{"formula": "hydroxylated h-La2O3(0001) (10.0 OH nm⁻²)", "case": "band of the La-O stretch of O bonded to Hf and three La (the higher in wavenumber of 2 such; one mode per cell) at the reacting site after the step O-H* + O-HfCl3* → (O)2HfCl2* + HCl (earlier: HfCl4 binds at O-H and loses Cl as HCl), 1.2 nm² supercell", "xc": "r2SCAN+rVV10", "remark": "one of several forms of this termination; the product may have lower forms", "mean length of the stretching bonds [Å]": 2.539, "Cartesian force constant between the bond's two atoms (along the bond) [eV/Å²]": 1.1}
{"formula": "Mo(110) (clean)", "case": "band of the antisymmetric Mo-N stretch of N bonded to C and three Mo (the lower in wavenumber of 2 such; one mode per cell) at the reacting site after the step NMe2* → NMe* + CH3* (earlier: NMe2 is adsorbed alone), 1.1 nm² supercell", "xc": "GGA-PBEsol", "remark": "the product may have lower forms", "mean length of the stretching bonds [Å]": 2.094}
{"formula": "amorphous InGaZnO4 surface with 6.9 OH groups per nm²", "case": "band of the O-H stretch of OH bonded to Ga (2 modes per cell) at the reacting site before the step O-H* + O-AlCl2* → (O)2AlCl* + HCl (earlier: AlCl3 monomer binds at O-H and loses Cl as HCl), 1.2 nm² supercell", "xc": "rev-vdW-DF2", "remark": "one small patch, and a learned potential made the glass; other bonds also changed, which the equation doesn't show", "mean length of the stretching bonds [Å]": 0.973}
{"formula": "bare Ir(111)", "case": "band of the antisymmetric C-H stretch of CH3 bonded to Pt (4 modes per cell) at the reacting site after the step Pt(MeCp)Me3 → Pt(MeCp)Me2* + Me*, 1.0 nm² cell", "xc": "rev-vdW-DF2", "remark": "other bonds also changed, which the equation doesn't show; the product may have lower forms", "mean length of the stretching bonds [Å]": 1.101}
{"formula": "pristine Si(001)(2×1)", "case": "band of the antisymmetric Ge-H stretch of GeH2 bonded to two Ge (mixed with the antisymmetric Ge-H stretch of GeH2 bonded to Ge; one mode per cell) at the reacting site after the step Ge2H6(g) → Ge2H5* + H* (at the two atoms of one dimer (bare Si and bare Ge)), 2.4 nm² supercell", "xc": "r2SCAN+rVV10", "remark": "the product may have lower forms", "mean length of the stretching bonds [Å]": 1.529, "Cartesian force constant between the bond's two atoms (along the bond) [eV/Å²]": 15.9, "share of the named motion in the band [%]": 57}
{"formula": "amorphous Al2O3 surface with 7.2 OH groups per nm²", "case": "band of the Hf-Cl stretch of Cl bonded to Hf (one mode per cell) at the reacting site after the step O-H* + HfCl4 → O-HfCl3* + HCl, 1.1 nm² supercell", "xc": "GGA-PBEsol", "remark": "one small patch, and a learned potential made the glass; other bonds also changed, which the equation doesn't show; the product may have lower forms", "mean length of the stretching bonds [Å]": 2.355}
{"formula": "β-Si3N4(0001) surface terminated with 6.0 NH2 and 6.0 NH per nm²", "case": "band of the Si-N stretch of NH2 bonded to Si (mixed with the motion of the slab's own bonds; the lower in wavenumber of 2 such; one mode per cell) at the reacting site after the step N-H* + Hf(NMe2)4 → N-Hf(NMe2)3* + HNMe2, 1.5 nm² supercell", "xc": "rev-vdW-DF2", "remark": "the product may have lower forms", "mean length of the stretching bonds [Å]": 1.757}
{"formula": "4H-SiC(0001), with one OH on each top Si atom", "case": "band of the antisymmetric Hf-N stretch of N bonded to two C and Hf (mixed with the skeletal bend at N bonded to two C and Hf; rock of CH3 bonded to N; one mode per cell) at the reacting site after the step O-H* + Hf(NMe2)4 → O-Hf(NMe2)3* + HNMe2, 1.0 nm² cell", "xc": "r2SCAN+rVV10", "remark": "an idealized termination; the product may have lower forms", "mean length of the stretching bonds [Å]": 2.070, "Cartesian force constant between the bond's two atoms (along the bond) [eV/Å²]": 14.0}
{"formula": "Ru(0001) (clean)", "case": "band of the antisymmetric C-H stretch of CH3 bonded to N (10 modes per cell) at the reacting site after the step Ti(NMe2)4 → Ti(NMe2)3* + NMe2*, 1.0 nm² supercell", "xc": "GGA-PBEsol", "remark": "the product may have lower forms", "mean length of the stretching bonds [Å]": 1.111}
{"formula": "amorphous SiO2 surface with 4.1 OH groups per nm²", "case": "band of the O-H stretch of hydrogen-bonded OH bonded to Si (the lower in wavenumber of 2 such; one mode per cell) at the reacting site before the step O-H* + SiMe3(NEt2) → O-SiMe2(NEt2)* + CH4, 1.5 nm² supercell", "xc": "rev-vdW-DF2", "remark": "one small patch, and a learned potential made the glass", "mean length of the stretching bonds [Å]": 0.992}
{"formula": "clean SnO2(110) (rutile)", "case": "band of the Sn-O stretch of O bonded to Hf and two Sn (mixed with the skeletal bend at Hf bonded to three Cl and three O; skeletal bend at Sn bonded to six O; one mode per cell) at the reacting site after the step HfCl4 → HfCl3* + Cl*, 1.3 nm² supercell", "xc": "r2SCAN+rVV10", "remark": "the product may have lower forms", "mean length of the stretching bonds [Å]": 2.121, "Cartesian force constant between the bond's two atoms (along the bond) [eV/Å²]": 5.9}
{"formula": "GaN(0001), with three Cl for every four top Ga atoms", "case": "band of the Ga-Cl stretch of Cl bonded to Ga (3 modes per cell), 1.0 nm² cell", "xc": "rev-vdW-DF2", "remark": "the slab has an unscreened polarization field", "mean length of the stretching bonds [Å]": 2.187}
{"formula": "Ge(100)-(2×1) with 0.5 ML OH and 0.5 ML H (one of each on every dimer, OH all on one side of the row)", "case": "band of the Ge-O stretch of OH bonded to Ge (4 modes per cell) at the reacting site before the step O-H* + HfCl4 → O-HfCl3* + HCl, 1.3 nm² supercell", "xc": "rev-vdW-DF2", "mean length of the stretching bonds [Å]": 1.833}
{"formula": "Ga2O3(010) (β phase, clean surface)", "case": "band of the antisymmetric C-H stretch of CH3 bonded to N (the higher in wavenumber of 2 such; 2 modes per cell) at the reacting site after the step SiMe3(NMe2) → SiMe3* + NMe2*, 1.4 nm² supercell", "xc": "rev-vdW-DF2", "remark": "the product may have lower forms", "mean length of the stretching bonds [Å]": 1.097}
{"formula": "AlN(10-10) fully covered with Al–OH and N–H groups (one adsorbate per top-layer Al or N)", "case": "band of the N-H stretch of weakly hydrogen-bonded NH bonded to three Al (2 modes per cell) at the reacting site before the step O-H* + MoO2Cl2 → O-MoO2Cl* + HCl, 0.9 nm² supercell", "xc": "GGA-PBEsol", "mean length of the stretching bonds [Å]": 1.041}
{"formula": "W(110) (clean)", "case": "band of the Ru-C stretch of C bonded to O, Ru and two W (the lower in wavenumber of 2 such; one mode per cell) at the reacting site after the step Ru(dmbd)(CO)3 → Ru(dmbd)(CO)2* + CO* (dmbd = 2,3-dimethylbutadiene), 1.1 nm² supercell", "xc": "GGA-PBEsol", "remark": "the product may have lower forms", "mean length of the stretching bonds [Å]": 1.944}